Q: What does HSE06 hybrid DFT give for monoclinic InLaSeTe$_2$Zn in Pm, monoclinic?
A: The harmonic mean of the directional hole effective masses is 0.457 m₀, the Hill-averaged shear modulus G$_H$ is 12.64 GPa, the Young's modulus (Voigt–Reuss–Hill average) is 30.50 GPa, the LaInZnTe$_3$–LaInZnSe$_3$ mixing energy (P21/m endmembers as reference) is 9.642 meV/atom, the Hill-averaged Poisson ratio is 0.206 and the polycrystalline P-wave velocity is 2.563 km/s.

Q: What does PET-MAD-S 1.6 (machine-learned potential) give for the (010) facet of monoclinic LaTe$_4$Tl$_5$ in C2/m, monoclinic (film 4.6 angstroms in thickness)?
A: The surface energy per unit area is 0.26 J/m².

Q: What does DFT-LDA give for the (001) facet of monoclinic GaPt$_2$Si in P2$_1$/m, monoclinic (film 18.7 angstroms in thickness)?
A: The electronic DOS in a window of about ±0.2 eV centered on the Fermi energy is 0.314 states/eV per atom.

Task: estimate the DFT (PBEsol) result for monoclinic AlBTa in C2/c, monoclinic.
Answer: electronic DOS in a window of about ±0.4 eV centered on the Fermi energy 0.363 states/eV per atom

Task: estimate the PBEsol+DMFT result for Ti3Pd2Al2 in R-3m.
Answer: maximum PM-phase persistent d-shell moment 0.663 Bohr magnetons and largest instantaneous d-electron local moment 1.749 Bohr magnetons

Q: What does HSE06 hybrid DFT give for monoclinic Al$_7$Ba$_2$InIr$_2$ in P2/m, monoclinic?
A: The heat of formation is -0.56 eV atom⁻¹.

Q: What does r²SCAN+SOC give for Ba2Pt2Al3 in C2/m?
A: The electronic DOS in a window of about ±0.4 eV centered on the Fermi energy is 0.510 states/eV per atom.

Q: What does r²SCAN+SOC give for the (110) facet of tetragonal CaLa$_2$Mg in P4mm, tetragonal (film 5.2 angstroms in thickness)?
A: The electronic DOS in a window of about ±0.2 eV centered on the Fermi energy is 1.330 states/eV per atom.

Q: What does DFT (PBEsol) give for the (110) facet of tetragonal Fe$_4$MnNi$_5$ in P4/m, tetragonal (film 7.8 angstroms in thickness)?
A: The surface energy per unit area is 2.93 J/m².

Q: What does r²SCAN+SOC give for tetragonal AgI$_2$Rb in I$\bar{4}$m2, tetragonal (remark: doubtful: it includes the strain energy of another functional's geometry)?
A: The heat of formation is -1.12 eV atom⁻¹.

Q: What does HSE06 hybrid DFT give for a cobalt-for-lithium substitution in ferroelectric lithium metatantalate (on 1 of 8 sublattice sites) (remark: doubtful)?
A: The computed max. energy gap near E$_F$ is 1.816 eV.
Experiment gives undoped LiTaO3 (R3c) a band gap of 4.8 eV.

Task: estimate the HSEsol result for the (10$\bar{1}$0) facet of hexagonal Ge$_2$Mn$_6$P in P$\bar{6}$2m, hexagonal (film 10.9 angstroms in thickness) (remark: doubtful: it includes the strain energy of another functional's geometry).
Answer: surface energy per unit area 1.46 J/m²

Q: What does PET-OMat-S (machine-learned potential) give for trigonal HfTaZr in P3m1, trigonal?
A: The volume per atom is 21.0 Å^3/atom.

Task: estimate the HISS result for the (10$\bar{1}$0) facet of hexagonal AuGdSn in P6$_3$mc, hexagonal (film 4.0 angstroms in thickness).
Answer: net magnetization 2.51 Bohr magnetons per atom

Q: What does PBEsol+DMFT give for the (100) surface of SrMnGe in P4/nmm (4.0 Å film)?
A: The computed energy gap is 0.00 eV.

Task: estimate the HSE06 hybrid DFT result for a neutral iron vacancy in cubic Fe$_4$NbPd in F$\bar{4}$3m, cubic (pure-element reservoirs, 24-atom supercell) (remark: doubtful: it includes the strain energy of another functional's geometry).
Answer: formation energy 0.85 eV

Q: What does LAK give for a neutral Cs monovacancy (VCs) in Cs2AsBr5 in I4mm, #107 (relative to the pure elements, supercell of 32 atoms) (remark: doubtful: it includes the strain energy of another functional's geometry)?
A: The formation energy is 5.08 eV.

Q: What does r²SCAN+rVV10 give for a neutral gallium vacancy (site 3 of 4) in triclinic As$_3$Ga$_4$In$_4$Sb$_5$ in P1, triclinic (pure-element reservoirs, 32-atom supercell) (remark: doubtful)?
A: The formation energy is 2.36 eV.

Task: estimate the r2SCAN meta-GGA result for the (110) facet of tetragonal CrV$_4$W$_3$ in P4/mmm, tetragonal (film 8.5 angstroms in thickness).
Answer: electronic DOS in a window of about ±0.2 eV centered on the Fermi energy 0.976 states/eV per atom

Task: estimate the DFT (PBEsol) result for a platinum-for-silicon substitution in β-carborundum (on 1 of 16 sublattice sites).
Answer: substitutional energy 4.89 eV

Task: estimate the r²SCAN0 result for S substituting for O (site 1 of 3) in keatite (SiO2) in P43212 (1 in 24).
Answer: computed max. energy gap near E$_F$ 7.097 eV and computed energy gap between occupied and unoccupied states 7.097 eV
When undoped SiO2 (α-quartz, P3121) is measured, the band gap is 8.9 eV.

Task: estimate the DFT (PBEsol) result for the (101) facet of tetragonal IrRu$_2$Si$_3$ in P4/mmm, tetragonal (film 11.2 angstroms in thickness).
Answer: WF 4.86 eV

Task: estimate the HSE12s result for the (110) facet of tetragonal Cl$_2$Cs in I4/mmm, tetragonal (film 10.0 angstroms in thickness) (remark: doubtful: it includes the strain energy of another functional's geometry).
Answer: surface energy per unit area 0.08 J/m²

Q: What does DFT (PBEsol) give for monoclinic Al$_2$Ge$_4$La$_3$ in C2/m, monoclinic?
A: The electronic DOS in a window of about ±0.4 eV centered on the Fermi energy is 0.487 states/eV per atom.